First-principles data

Within MACE-MPA-0 (machine-learned potential), Cu₅Co₃ [Im3̄m] is found to have a formation energy from the elements of 0.2 eV/atom.
KLaSn₂O₆ [P4/mmm] was studied in GGA-PBEsol, where its formation energy from the elements equals -2.2 eV/atom.
Within GGA-PBEsol, MnAg₂Sn [Fm3̄m] is found to have a formation energy from the elements of 0.2 eV/atom.
RbInTe₂ [I4/mcm] was studied in PET-OMat-S (machine-learned potential), where its formation energy from the elements equals -0.7 eV/atom.
Ba₂ZrHfO₆ [P4/mmm] was studied in r2SCAN meta-GGA, where its formation energy from the elements equals -3.7 eV/atom.
MgZnHf₂O₆ [Pmc2₁] was studied in SevenNet-l3i5+D3(BJ) (machine-learned potential), where its formation energy from the elements equals -2.9 eV/atom.
Mg₂La [P6₃/mmc] was studied in TPSS (remark: doubtful: it includes the strain energy of another functional's geometry), where its formation energy from the elements equals 0.0 eV/atom.
K₂HgZnAs₂ [P6̄m2] was studied in PET-OMat-S (machine-learned potential), where its formation energy from the elements equals -0.4 eV/atom.